Formula, System, Theory, Remark, Result
a regular Si-O bond near the interface of amorphous SiO2 on amorphous InGaZnO4 (model 2), "2.1 Å into the amorphous SiO2 from interface 1, total charge 0, reaction: Si-O + HF → Si-F + H-O", HSE, one path at one site in one model; may include a change elsewhere in the stack; not checked against measurements, energy of the initial state relative to the neutral site alone and HF in the gas 0.10 eV; energy of the transition state relative to the neutral site alone and HF in the gas 1.99 eV; energy of the final state relative to the neutral site alone and HF in the gas 1.20 eV
regular Si-Si bond near the nitrogen-incorporated SiO₂/Si(001) interface, "1.2 Å into the Si from interface 1, total charge 0, reaction: Si-Si + HF → Si-F + H-Si", r2SCAN+rVV10, one path at one site in one model; not checked against measurements, energy of the initial state relative to the neutral site alone and HF in the gas -0.56 eV; energy of the transition state relative to the neutral site alone and HF in the gas 0.93 eV; energy of the final state relative to the neutral site alone and HF in the gas -0.82 eV
regular Al-O bond near the interface of Al2O3 on Ga-terminated GaAs(001), "1.2 Å into the amorphous Al2O3 from interface 1, the upper cation-terminated (001) face of GaAs against Al2O3, total charge 0, reaction: Al-O + HF → Al-F + H-O", RPBE, one path at one site in one model; the bonds that change differ from those named; may include a change elsewhere in the stack; the start is hardly a minimum; not checked against measurements, energy of the initial state relative to the neutral site alone and HF in the gas 1.35 eV
O vacancy close to the Ge(001)/GeO₂ interface, "0.6 Å into the amorphous GeO2 from interface 1, total charge 0, reaction: Ge-Ge + HF → Ge-F + H-Ge", r2SCAN+rVV10, one path at one site in one model; the bonds that change differ from those named; may include a change elsewhere in the stack; not checked against measurements, energy of the initial state relative to the neutral site alone and HF in the gas -0.61 eV; energy of the transition state relative to the neutral site alone and HF in the gas 0.34 eV
an O vacancy near the interface of HfO2/SiO2 on Si(001), "0.7 Å into the amorphous SiO2 from interface 1, the upper (001) face of Si against SiO2, total charge 0, reaction: Si-Si + HF → Si-F + H-Si", RPBE, one path at one site in one model; an end point may not be fully relaxed; the reactants have a lower arrangement; not checked against measurements, energy of the initial state relative to the neutral site alone and HF in the gas 0.21 eV
regular network Hf-O bond near the interface of a-SiO₂ with an a-HfO₂ overlayer, "2.1 Å into the amorphous HfO2 from interface 1, total charge 0, reaction: Hf-O + HF → Hf-F + H-O", r²SCAN, one path at one site in one model; not checked against measurements, energy of the initial state relative to the neutral site alone and HF in the gas -0.10 eV; energy of the transition state relative to the neutral site alone and HF in the gas 1.02 eV; energy of the final state relative to the neutral site alone and HF in the gas 0.98 eV
a regular Ga-O bond near the interface of amorphous Al2O3 on amorphous In3GaZn2O8, "0.4 Å into the amorphous Al2O3 from interface 1, total charge 0, reaction: Ga-O + HF → Ga-F + H-O", RPBE, one path at one site in one model; not checked against measurements, energy of the initial state relative to the neutral site alone and HF in the gas 0.77 eV
a regular Ga-O bond near the interface of amorphous HfO2 on amorphous InGaZnO4, "1.4 Å into the amorphous InGaZnO4 from interface 1, total charge 0, reaction: among the atoms of Ga-O + HF, a step that breaks Ga-O, In-O, In-O, In-O, In-F, In-O, In-O, Zn-O, Zn-O, O-Hf, O-Hf and Hf-O and forms Ga-F, Ga-O, Ga-O, Ga-O, In-O, In-O, In-O, In-O, Zn-O, O-Hf, Hf-O, Hf-O and Hf-H", r2SCAN+rVV10, one path at one site in one model; may include a change elsewhere in the stack; not checked against measurements, energy of the initial state relative to the neutral site alone and HF in the gas -1.35 eV; energy of the final state relative to the neutral site alone and HF in the gas -0.21 eV
regular network Hf-O bond near the interface of a-InGaZn₄O₇ with an a-HfO₂ overlayer, "1.7 Å into the amorphous HfO2 from interface 2, total charge 0, reaction: among the atoms of Hf-O + HF, a step that breaks In-F, Zn-F, Hf-O, Hf-O and O-H and forms Zn-O, O-H, Hf-F and Hf-F", HSE, one path at one site in one model; not checked against measurements, energy of the initial state relative to the neutral site alone and HF in the gas -0.29 eV; energy of the final state relative to the neutral site alone and HF in the gas 0.73 eV